When the lithium scandium oxide LiSc3O4 (Pm-3m) is calculated with PBEsol, the degree of current spin polarization (negative when minority-spin dominated) is 0.0 %.
When perovskite-type NdRh3B is calculated with r2SCAN, the mass density is 10.18 g/cm3, the E_hull (compound itself excluded from the hull) is -47 meV atom⁻¹ and the density of states at the Fermi energy is 0.52 per eV per atom.
We ran r2SCAN on MgGa2SiN4 (I-42m) and found that its magnetization M is 0.00 Bohr magnetons per atom.
We ran r2SCAN on NaPd (R-3m) and found that its formation energy per atom is -0.05 eV/atom.
When the lithium calcium aluminum antimonide LiCaAlSb2 (P3m1) (temperature: 300, grain: 50) is calculated with Boltzmann equation in PET-MAD, on a structure that the potential relaxed and DFT didn't, the MLIP-BTE fraction of phonon thermal conductivity arising from intermode tunneling at 300 K is 1 %, the four-phonon scattering fraction for heat-carrying phonons at 300 K (BTE, MLIP) is 9 %, the MLIP-BTE mean free path Λ_50 at 50% thermal conductivity accumulation at 300 K is 40.2 nm and the κ_l,avg (grain size 50 nm, 300 K, MLIP-BTE) is 2.86 W m-1 K-1.
When the magnesium boride MgB5 (C2/m) is calculated with r2SCAN, the volume per atom is 9.6 Å^3/atom.
When Nb12SnGe2Te (Fm-3) is calculated with r2SCAN, the magnetization M is 0.07 Bohr magnetons per atom.
When the rubidium silver cadmium arsenide RbAgCd4As2 (R-3m) is calculated with PBEsol, the room-temperature resistivity is 11.9 μΩ-cm.
When bismuth niobate (BiNbO4) (P21) is calculated with r2SCAN+D3, the combined spectral width of the hyperbolic regions is 667 cm^-1 and the min. optical phonon freq. is 47 cm^-1.
As measured, SiC (F-43m) has a thermal conductivity of 5 W/(cm K) (3C, 298 K). We ran r2SCAN on 3C-SiC (F-43m) (temperature: 300) and found that its highest principal lattice thermal conductivity (LTC) at 300 K from an r2SCAN phonon BTE calculation is 491.71 W m-1 K-1, its κ_L (avg., isotopically pure, 300 K, r2SCAN-BTE) is 571.96 W m-1 K-1, its relative weight of four-phonon processes in the scattering of heat-conducting phonons at 300 K (r2SCAN Boltzmann transport) is 1 %, its phonon mean free path at 50% cumulative lattice thermal conductivity at 300 K (BTE, r2SCAN) is 516.2 nm, its lattice thermal conductivity along the a axis at 300 K from the Boltzmann transport equation with r2SCAN is 491.71 W m-1 K-1 and its κ_lat,b (300 K, BTE, r2SCAN) is 491.71 W m-1 K-1.
We ran r2SCAN on CaSnP2Se6 (P21) and found that its formation energy per atom is -0.67 eV/atom.
When Ca3AsBr3 (Pm-3m) is calculated with HSE06 with spin-orbit coupling where it matters, the electron effective mass m* is 0.48 m_0.
We ran r2SCAN+U on the lithium nickel manganese oxide Li3NiMnO5 (C2) and found that its theoretical band gap E_g is 1.04 eV.
When lutetium oxyhydroxide (LuO(OH)) (P21/m) is calculated with PBE, the volume per atom is 10.7 Å^3/atom.
We ran phonons alone in r2SCAN, at 300 K on the Li-Ru-Al compound LiRu3Al4 (Pmmm) and found that its mean free path of conduction electrons at 300 K with the r2SCAN meta-GGA is 11.7 nm.
When YSBr (Pmmn) is calculated with HSE06, the theoretical band gap E_g is 3.84 eV.
When Na2LiSbSe3 (P213) is calculated with HSE06, the theoretical band gap E_g is 2.70 eV.
When the zirconium molybdenum antimonide Zr6MoSb2 (P-62m) is calculated with PBEsol, the volume per atom is 21.3 Å^3/atom.
When PbGeBrF3 (P3m1) is calculated with r2SCAN, the electron Fröhlich coupling constant α is 3.15, the E_b of the large electron polaron is 85.3 meV, the Fröhlich α_h is 4.41, the large hole polaron binding energy is 122.7 meV, the electronic dielectric constant used for the polaron calculation is 4.04 and the zero-frequency permittivity ε(0) used in polaron modelling is 20.1.
We ran DD-r2SCANH with spin-orbit coupling on ZnAlSbTe (Cc) and found that its DD-r2SCANH minimum direct gap minus fundamental gap is 0.07 eV.
We ran HSE06+D3 on PSCl (P21/c) and found that its magnetization M is 0.00 Bohr magnetons per atom.
We ran the Bethe-Salpeter equation (on r2SCAN's bands) on KBaSCl (R3m) and found that its Bethe-Salpeter binding energy E_b of the first singlet exciton is 0.662 eV, its energy separation from S_1 to the first bright excitonic state is 0.000 meV, its total oscillator strength per unit volume of the lowest-energy bright exciton is 0.12 per nm³ and its energy of the lowest singlet exciton relative to the lowest triplet is 61.0 meV.
We ran PBEsol on Li3Al3(BO3)4 (I-43d) and found that its low-frequency dielectric constant is 4.8.
We ran r2SCAN on CsRbBr6 (I422) and found that its formation energy per atom is -1.05 eV/atom.